Simulation summary

PBEsol + Boltzmann transport with a constant mean free path predicts that post-perovskite NaIrO₃ (DFT-r2SCAN optimised structure, a0 < c0 < b0) (remark: the same calculation in r2SCAN missed its lab check; so anisotropic that a polycrystal's value can lie far from the mean; numerically unsure, as it hardly conducts in one direction) has an apparent carrier density from the size of the mean Hall coefficient at 295 K of 2.57 ×10²² cm⁻³.
DD-RSH-CAM predicts that carbon at the zirconium position (C_Zr) in ZrO₂ (P4₂/nmc) has a distance from the C atom to its nearest neighbour, O (charge +4) of 1.25 Å, a displacement of the C atom from the lattice site (charge +4) of 1.37 Å, a distance from the C atom to its nearest neighbour, O (charge +2) of 1.25 Å, a displacement of the C atom from the lattice site (charge +2) of 1.31 Å, a distance from the C atom to its nearest neighbour, O (charge 0) of 1.27 Å and a displacement of the C atom from the lattice site (charge 0) of 0.79 Å.
ωB97M-V//PBE0-D3(BJ) gives the gas-phase reaction Ni(CO)3(NMe3) → Ni(CO)3 + NMe3 (remark: this method missed its lab check; unsure, as CCSD(T) disagrees) a bond dissociation enthalpy at 298 K of 66.0 kJ/mol, a Gibbs energy of reaction at 298 K and 1 bar of 16 kJ/mol, a Gibbs energy of reaction at 500 K and 1 bar of -21 kJ/mol and a Gibbs energy of reaction at 700 K and 1 bar of -56 kJ/mol.
r²SCAN on r²SCAN+rVV10 geometries gives the reaction Si-OH + NH3 → Si-NH2 + H2O of one molecule with one Si-OH bond in amorphous SiO2 with one OH group to six Si (modelled as Si36O75H6) (mean over 3 typical bonds) (remark: barely checked against measurements; the glass is a bond-switching model; probably about 0.2 eV too low, to judge by coupled cluster on molecules) a transition-state energy (relative to the free gas and the empty glass) of 1.46 eV and an activation barrier (from the molecule's lowest state beside the bond) of 1.63 eV.
DFT-HSE06 predicts that a substitutional germanium impurity complexed with interstitial carbon (Ge_Si–Cᵢ) in c-Si (charge +1, spin 1/2, about Cs symmetry, nucleus: Si with 4 Si at 2.34 to 2.36 Å, 3.28 Å from the atom with the most spin, mean of 2 alike) (remark: sensitive to the k-mesh) has a net spin on the atom (in its Voronoi cell) of 0.036 electrons, a net s spin on the atom (in its PAW sphere) of 0.003 electrons, a net p spin on the atom (in its PAW sphere) of 0.014 electrons and a net d spin on the atom (in its PAW sphere) of 0.001 electrons.
DFT-PBEsol predicts that ZrO₂ (polar orthorhombic Pca2₁) doped with Gd on 6.25% of the cation sublattice and charge-balanced by vacancies on 1.56% of O sites ((111) epitaxial film, biaxial strain of +1%, alloy modelled by one Zr₃₀Gd₂O₆₃ SQS, spatially uniform switching by oxygen transit through the metal planes, via Pbcm) (remark: the same calculation in r2SCAN+rVV10 missed its lab check; real films switch at far lower fields) has an intrinsic coercive field from the path's steepest slope (forward) of 16.1 MV/cm and an intrinsic coercive field from the path's steepest slope (backward) of 15.1 MV/cm.
r²SCAN+rVV10//rev-vdW-DF2 gives an adlayer of atomic H on Al-terminated θ-CuAl2(001) (1.46 nm² cell) (remark: not checked against measurements) a mean formation energy per adsorbate (0.7 per nm², against H2(g)) of -0.07 eV, a mean formation energy per adsorbate (2.7 per nm², against H2(g)) of -0.17 eV, a mean formation energy per adsorbate (5.5 per nm², against H2(g)) of -0.18 eV, a mean formation energy per adsorbate (8.2 per nm², against H2(g)) of -0.18 eV, a mean formation energy per adsorbate (10.9 per nm², against H2(g)) of -0.16 eV and a mean formation energy per adsorbate (19.2 per nm², against H2(g)) of -0.07 eV.
DFT-r2SCAN gives an In atom (neighbours O at 2.06, 2.15, 2.18, 2.23 and 2.26 Å; nearest metal Zn at 3.03 Å; 2.23 Å from the defect) at an O vacancy (charge +1; the missing O was bonded to 2 In and 1 Zn; nearest metals In at 2.0 Å, Zn at 2.1 Å, In at 2.2 Å, In at 3.1 Å and In at 3.3 Å) in a-InZnO (In:Zn = 1:1) (remark: not checked against measurements; a learned potential made the glass; it may ionize in a larger cell; this method's Ga and In couplings were 30 to 70% too small in two measured radicals; the isotropic part lacks core polarization; this form is never the stable one in HSE06) an isotropic ¹¹⁵In hyperfine coupling of 196 MHz, a principal ¹¹⁵In hyperfine value (smallest in size) of 185 MHz, a principal ¹¹⁵In hyperfine value (middle in size) of 187 MHz and a principal ¹¹⁵In hyperfine value (largest in size) of 214 MHz.
ωB97X-D3(BJ) gives the protolytic elimination of HBr from TiBr₄ + N₂H₄ to form Ti(NH₂NH)Br₃ in the gas phase a Ti-N distance (new bond in the first product) of 1.83 Å, a Ti-N Mayer bond order (new bond in the first product) of 1.52, a Hirshfeld charge on the Ti in the first product of 0.34 e, a H-Br distance (new bond in the second product) of 1.42 Å and a H-Br Mayer bond order (new bond in the second product) of 0.99.
DFT-r2SCAN predicts that substitutional hydrogen on an oxygen site, H_O, in amorphous indium gallium zinc oxide (In:Ga:Zn = 1:1:2) (EF = EC, with ½O₂ and ½H₂ as reference states) (remark: a learned potential made the glass; not checked against measurements; some of its traps are shallow in r2SCAN, and may ionise in a larger cell) has a standard deviation over sites of the formation energy (charge -1) of 0.47 eV.
ωB97M-V//ωB97X-D3(BJ) predicts that gas-phase bond cleavage in WO₂Br₂⁻ yielding WOBr₂ + O⁻ (remark: not checked against measurements; a ground state's spin is unsure) has a dissociation energy at 0 K of 7.78 eV.
PBEsol ΔSCF on r²SCAN+rVV10 geometries predicts that an N atom (bonded to 2 C and Ta; N-C 1.44 Å, N-Ta 2.06 Å) of intact adsorbed Ta(NMe2)5 on bare TiN(100) (coverage 0.86 per nm²) (remark: its lab check passed, but had no case like this; the hole is probably overscreened in this small cell; a charge-transfer final state, so the main line may lie higher) has a core-level N 1s binding energy (from the Fermi level, calibrated to one measured line) of 398.49 eV and a core-level N 1s binding-energy shift (relative to the substrate's own line) of 1.05 eV.
r²SCAN-D4//ωB97X-D3(BJ) gives gaseous CoF4 (name: cobalt tetrafluoride) (remark: not checked against measurements) a vertical ionization energy of 14.12 eV, a vertical electron affinity of 4.16 eV, an adiabatic electron affinity of 4.62 eV and an anion vertical detachment energy of 4.93 eV.
rev-vdW-DF2 gives an ordered monolayer of the sulfonic acid C18H38O3S (R-SO3H → RSO3* + ½ H2, R = octadecyl) on unmodified copper (111) (coverage 5.21 molecules nm⁻², 2 per surface cell) (remark: this kind of calculation missed its lab check) a monolayer thickness (from the uncoated surface's top atom to the molecules', not counting H) of 23.1 Å.
rev-vdW-DF2 predicts that scission of surface-bound Al(CH2CHCH2)Cl2 into surface-bound AlCl2 and CH2CHCH2 on the Al/Rh termination of RhAl(110) (remark: this method missed its lab check) has an activation barrier from the adsorbed reactant of 0.29 eV and an energy of the transition state relative to the gas-phase reactant of -2.27 eV.
PBEsol ΔSCF on r²SCAN+rVV10 geometries predicts that a C atom (in a molecule with no bond to the surface; bonded to 2 H, C and Si) of intact adsorbed (3-aminopropyl)triethoxysilane on α-cristobalite SiO2(101) with 4.9 single silanols per nm² (coverage 0.61 per nm²) (remark: its lab check passed, but had no case like this) has a core-level C 1s binding energy (from the vacuum level of the adsorbate-free surface, calibrated to one measured line) of 289.87 eV.